{"formula": "BaNiO2 (barium nickel oxide)", "sg": "Ima2, orthorhombic", "xc": "a study of an altermagnet's splitting in HSE06 (with r2SCAN+U's k-mesh correction)", "remark": "from a coarse k-mesh", "mean altermagnetic splitting in HSE06 [eV]": 0.031}
{"formula": "Gd6O7NF", "sg": "Cm", "xc": "r2SCAN", "volume [Å³/atom]": 14.6}